[DFT-PBE] monoclinic Ge3Si3N8 in C2, neutral vacant N site (site 1 of 4), periodic cell with 28 atoms: average displacement of first-nearest-neighbor atoms away from the defect site = -0.090 Å, largest displacement of a host atom = 0.228 Å
[HSE06@PBE] InCl in Cmcm, (001) surface, 9.0 Å film: theoretical min. direct gap = 2.664 eV